{"formula": "an extra Mg atom in amorphous Ti42C17N41", "case": "relaxed from the largest voids, mean over sites", "xc": "r2SCAN", "remark": "a learned potential made the glass", "Bader charge of Mg (at rest) [e]": 1.70, "Bader volume of Mg (at rest) [Å³]": 5.1, "magnetic moment of Mg (at rest) [μB]": 0.0, "distance from Mg to its nearest atom (at rest) [Å]": 2.08}
{"formula": "ZrN", "sg": "#225", "case": "Mg substituting for Zr at the cation-centred (111) coherent twin boundary", "xc": "r2SCAN", "Bader charge of Mg (on the site nearest the fault plane) [e]": 1.72, "distance from Mg to its nearest atom (on the site nearest the fault plane) [Å]": 2.343, "Bader charge of Mg (far from the fault) [e]": 1.73, "distance from Mg to its nearest atom (far from the fault) [Å]": 2.261, "relaxation volume (far from the fault) [Å³]": -2.9}
{"formula": "interstitial Mg in OH-containing a-SiO₂ at one OH group per six Si", "case": "charge +1 e, most stable site in each amorphous cell, cell-averaged", "xc": "r2SCAN", "remark": "the glass is a bond-switching model", "Bader charge of Mg [e]": 1.13, "net spin moment [μB]": 1}
{"formula": "MgO", "case": "N_O-V_O complex, charge state -1", "xc": "r2SCAN", "remark": "leaves out electrons in basins with no nucleus", "Bader charge of Mg (mean over 2 atoms 1.5 Å from the defect's centre) [e]": 1.62, "Bader charge of Mg (mean over 2 atoms 2.5 Å from the defect's centre) [e]": 1.66, "Bader charge of Mg (mean over 2 atoms 2.6 Å from the defect's centre) [e]": 1.63, "Bader charge of O (mean over 2 atoms 2.6 Å from the defect's centre) [e]": -1.69, "Bader charge of Mg (mean over 4 atoms 3.3 Å from the defect's centre) [e]": 1.64, "Bader charge of O (mean over 2 atoms 3.3 Å from the defect's centre) [e]": -1.69}
{"formula": "β-Ga₂O₃", "case": "Mg_Ga-Hᵢ complex, charge 0, on the Ga site with 6 O at 1.94 to 2.07 Å, atom: Mg with 6 O at 1.97 to 2.19 Å, part of the defect", "xc": "r2SCAN", "Bader charge of Mg (ground state) [e]": 1.69}
{"formula": "one Mg atom on free-standing monolayer GaS with one S vacancy in the upper face", "case": "where it lands from above", "xc": "r²SCAN+rVV10", "Bader charge of Mg [e]": 1.56, "Hirshfeld moment of Mg [μB]": 0.00, "net spin moment [μB]": 0, "shortest Mg-S distance [Å]": 2.32, "shortest Mg-Ga distance [Å]": 2.63}
{"formula": "1T-PtSe₂ monolayer, free-standing, with one top-side Se point vacancy and one Mg atom", "case": "adatom arriving from the upper side, at its relaxed position", "xc": "r²SCAN+rVV10", "Bader charge of Mg [e]": 1.55, "Hirshfeld moment of Mg [μB]": 0.05, "net spin moment [μB]": 2, "shortest Mg-Pt distance [Å]": 2.53}
{"formula": "a-InGaZnO₄ with OH coverage of 6.9 nm⁻²", "case": "Mg atom (in HMgO; bonded to O, and to 3 O of the surface) of the adsorbed product of the step O-Mg(C5H5)* + H2O → O-Mg(OH)* + CpH (earlier: MgCp2 binds at O-H and loses Cp as CpH), at a coverage of 0.86/nm²", "xc": "r²SCAN on r²SCAN+rVV10 geometries", "remark": "one small patch, and a learned potential made the glass; the surface is metastable, as it has a lower form; the product may have lower forms", "Bader charge of Mg (ground state) [e]": 1.70, "Bader charge of Mg (with the core hole, counting its charge) [e]": 2.30, "adsorbate's gain of Bader electrons with the core hole (which overstates the charge transfer)": 0.36}